Calculations on orthorhombic ordered Al0.6Ga0.2In0.2N (Imm2, No. 44) with PET-OMat-S+D3(BJ) (machine-learned potential) yield a volume per atom of 9.4 Å3/atom. With DFT-HSE06, we obtain for rhombohedral MnHfBr6 (R-3, No. 148) a wavenumber of the lowest-lying optical phonon at the Brillouin zone centre (negative if imaginary) of 55.58 cm-1. With r2SCAN+SOC, we obtain for orthorhombic ordered Sc0.5In0.25Al0.25N (Cmmm, No. 65) a computed Eg of 1.33 eV. With DFT-PBEsol, we obtain for ZrCuAg2 (I4/mmm) (remark: without LO-TO splitting) an ω_max(Γ) of 208 cm-1.